Simulation summary

PET-OMat-S (machine-learned potential) run on rhombohedral ordered AlP0.4As0.6 in #160, -1% biaxial strain parallel to (0001) finished: mean atomic volume = 22.1 Å³ per atom
GGA-PBEsol run on monoclinic CsLiMn3O6 in #5 finished: maximum local spin moment = 3.415 Bohr magnetons
r2SCAN+D3(BJ) run on orthorhombic AlB7N8 in #42 (remark: doubtful) finished: direction-averaged hole mass mh (harmonic mean) = 1.309 m0
LDA run on orthorhombic ordered Ge0.75Si0.25 in #31, under uniaxial strain of +0.75% in the [001] direction finished: mean atomic volume = 21.3 Å³ per atom
r²SCAN run on TaWMoS6, 2D slab, biaxial strain ε∥ = +2.4% finished: work function φ = 5.97 eV
GGA-PBE run on TaGe in P63/mmc finished: softest optical mode frequency at q = 0 (negative if unstable) = 33.78 cm⁻¹
GGA-PBEsol run on monoclinic Fe3Ni2 in #12, ε = -2.25% along [001], all other strain components zero finished: mean nearest-neighbor separation = 2.366 Å, shortest Ni nearest-neighbour distance = 2.366 Å, maximum first-shell bond length around nickel = 2.789 Å
MACE-MPA-0+D3(BJ) (machine-learned potential) run on tetragonal Ba2YBiO6 in #123 (remark: without LO-TO splitting) finished: top zone-centre optical mode = 655 cm⁻¹
PET-MAD-S 1.6 (machine-learned potential) run on MgSnN2 in P3m1 finished: VRH shear modulus G = 64.20 GPa, Young's modulus E in the Hill approximation = 164.6 GPa, elastic constant C11 = 227.1 GPa, elastic constant C12 = 91.80 GPa, elastic constant C13 = 70.78 GPa, elastic constant C33 = 214.3 GPa
LDA run on monoclinic GeSi2N4 in #11, -1% biaxial strain parallel to (001) finished: cell parameter a = 7.614 Å, unit-cell edge length b = 2.917 Å, c-axis lattice parameter = 7.749 Å, mass density = 4.086 g/cm3, mean nearest-neighbor separation = 1.733 Å, shortest Si nearest-neighbour distance = 1.716 Å
GGA-PBEsol run on rhombohedral ScLaBiAlO6 in #146 finished: effective mass of electrons = 0.45 m0
LDA run on tetragonal ordered Sn0.0625Ge0.0625Si0.875 in #111 (remark: doubtful: it includes the strain energy of another functional's geometry) finished: formation enthalpy = 0.05 eV/atom